First-principles data

freestanding HfO2 membrane with (010) faces and 6 cation layers, derived from the monoclinic P21/c polymorph, substitutional NH on O sites, 1 per side per 26 Å² cell
functional: r2SCAN+rVV10
remark: not checked against measurements; sensitive to the arrangement of H
magnitude of the vacuum-level offset between the two faces: 0.00 eV
change in ionization potential relative to the bare film (from the bulk VBM, averaged over both surfaces): -1.17 eV

freestanding Hf0.5Zr0.5O2 membrane with (011) faces and 8 cation layers, derived from the monoclinic P21/c polymorph, Hf/Zr in alternate layers, double-sided adsorption, 1 H2O per side, cell area 38 Å²
functional: r2SCAN+rVV10
remark: not checked against measurements; sensitive to the arrangement of H
magnitude of the vacuum-level offset between the two faces: 0.01 eV
change in ionization potential relative to the bare film (from the bulk VBM, averaged over both surfaces): -0.14 eV

freestanding ZrO2 membrane with (010) faces and 6 cation layers, derived from the antipolar orthorhombic Pbca polymorph, orientation given for a 10.1 × 5.3 × 5.1 Å bulk cell, each surface carrying 2 adsorbed H2O per 51 Å²
functional: r2SCAN+rVV10
remark: not checked against measurements; sensitive to the arrangement of H
magnitude of the vacuum-level offset between the two faces: 0.00 eV
change in ionization potential relative to the bare film (from the bulk VBM, averaged over both surfaces): -1.71 eV

freestanding rutile-type TiO2 (P42/mnm) nanosheet with (101) faces and a thickness of 6 cation layers, 2×1 lateral supercell (A = 50 Å²), top and bottom surfaces each carrying 2 HCl
functional: r2SCAN on r2SCAN+rVV10 geometries
remark: not checked against measurements; sensitive to the arrangement of H
magnitude of the vacuum-level offset between the two faces: 0.00 eV

10-cation-layer free-standing (11-20) slab of hexagonal wurtzite AlN (P63mc), H2O coverage of 1 per 27 Å² on each side
functional: PBEsol on r2SCAN+rVV10 geometries
remark: not checked against measurements; sensitive to the arrangement of H
magnitude of the vacuum-level offset between the two faces: 0.00 eV